{"compound": "C2H18N8O8P2", "space_group": "P-1, No. 2", "method": "r²SCAN+rVV10", "elastic tensor component C44 [GPa]": 4.7, "elastic tensor component C55 [GPa]": 13.8, "elastic tensor component C66 [GPa]": 24.2, "elastic tensor component C14 [GPa]": 4.7, "elastic tensor component C15 [GPa]": 1.9, "elastic tensor component C16 [GPa]": -13.0}